DFT results

Calculations on ordered PbGe2.5Si2.5 (P3m1) with r2SCAN meta-GGA yield a formation enthalpy of 0.18 eV/atom.